First-principles data

Compound; Symmetry; Case; Theory; Remark; Isotropic ⁶⁹Ga hyperfine coupling a [MHz]; Axial ⁶⁹Ga hyperfine coupling b (A∥ = a + 2b) [MHz]
wurtzite GaN; P63mc; In on Ga's site next to Mn on Ga's site, charge +1, spin 3/2, about C1 symmetry, nucleus: Ga with 4 N at 1.93 to 1.99 Å, 3.21 Å from the atom with the most spin; r2SCAN on HSE06 geometries; "the isotropic part lacks core polarization; in a test radical the isotropic part was over 25% off the all-electron value"; 28.0; 2.15